TcCs4SiS6 (P1) | r²SCAN+rVV10 | energy of formation -1.2 eV/atom
half-Heusler RuTaSb | r2SCAN | energy of formation -0.5 eV/atom
TmZn2 (Imma) | r2SCAN | energy of formation -0.5 eV/atom
AlMoRu2 (P4/mmm) | r2SCAN | energy of formation -0.4 eV/atom
SnGaI2Cl (Cmcm) | r²SCAN+rVV10 | energy of formation -0.6 eV/atom
IrNiO4 (Cmmm) | r²SCAN+U | energy of formation -1.0 eV/atom
holmium tritelluride (Cmcm) | r²SCAN+rVV10 | energy of formation -1.1 eV/atom
Ni5VO10B2 (Pmc21) | r²SCAN+U | energy of formation -1.8 eV/atom
ScVB3 (Cmcm) | r2SCAN | energy of formation -0.8 eV/atom
GaTi2B2 (Cmmm) | r2SCAN | energy of formation -0.8 eV/atom
ordered K1.5Na0.5TlCl3 (C2/m) | r²SCAN+rVV10 | energy of formation -1.9 eV/atom
Zr2RaF10 (C2/c) | r2SCAN | energy of formation -4.1 eV/atom
Pd5Ag2Au2 (P-1) | r2SCAN | energy of formation -0.1 eV/atom
RbCsGeOS2 (C2/m) | r²SCAN+rVV10 | energy of formation -1.4 eV/atom
Sn4SbTeSe2 (P2/m) | r²SCAN+rVV10 | energy of formation -0.3 eV/atom
Ga2Nb3ZrC2 (P3m1) | r2SCAN | energy of formation -0.7 eV/atom
BaAg2O2 (I41/amd) | r2SCAN | energy of formation -1.3 eV/atom
RbZn2BO3Cl2 (R32) | r2SCAN | energy of formation -2.0 eV/atom
Fe2(C2O4)(HPO4)2·4H2O (P21/c) | r²SCAN+U+rVV10 | energy of formation -1.5 eV/atom
Ba2GeAsP (P21/m) | r²SCAN+rVV10 | energy of formation -1.0 eV/atom
Cu2PdLa8 (C2/m) | r2SCAN | energy of formation -0.2 eV/atom
AuYbSi (Imm2) | r2SCAN | energy of formation -0.8 eV/atom
Ir2Ni2W3 (Cmmm) | r2SCAN | energy of formation -0.1 eV/atom
PuHgCuO5 (C2/c) | r²SCAN+U | energy of formation -1.6 eV/atom
Sn3Ge2Te6 (R-3m) | r²SCAN+rVV10 | energy of formation -0.2 eV/atom
ordered K0.5Na0.5BaI3 (R3) | r²SCAN+rVV10 | energy of formation -1.8 eV/atom
Ir2Ru2Ni (C2/c) | r2SCAN | energy of formation 0.0 eV/atom
ordered CoSb0.5P0.5 (Pmmn) | r2SCAN | energy of formation -0.2 eV/atom
W3CuY4Ba8O24 (I4/mmm) | r2SCAN | energy of formation -3.1 eV/atom
CsBa2Zn2F9 (R3m) | r2SCAN | energy of formation -3.3 eV/atom
Au2GeTe (R-3m) | r2SCAN | energy of formation 0.1 eV/atom
ScGdH2Cl4 (P-6m2) | r²SCAN+rVV10 | energy of formation -2.0 eV/atom